Computed values

DFT-r2SCAN run on NaGeTe₂ [P1̄] finished: κ_lat along the a axis at 300 K from the phonon Boltzmann equation in r2SCAN = 0.49 W/(m·K), κ_ph(300 K) parallel to b from the Peierls–Boltzmann equation at the r²SCAN level = 0.63 W/(m·K), lattice thermal conductivity κ_L in the c direction at 300 K from the phonon BTE with the r2SCAN functional = 0.93 W/(m·K), phonon mean free path at 50% cumulative lattice thermal conductivity at 300 K (BTE, r2SCAN) = 18.4 nm, directionally averaged lattice thermal conductivity κ_l at 300 K for a monoisotopic composition (Peierls–Boltzmann equation, r2SCAN) = 0.77 W/(m·K), four-phonon (4ph) share of scattering among the phonons responsible for heat transport at 300 K from the Peierls–Boltzmann equation in r2SCAN = 13.3 %